Calculations on the indium gallium aluminum phosphide In2GaAl3P6 (P3m1) with B3PW91 yield a computed max. energy gap near EF of 2.322 eV and a computed energy of the lowest unoccupied state relative to the highest occupied state of 2.322 eV.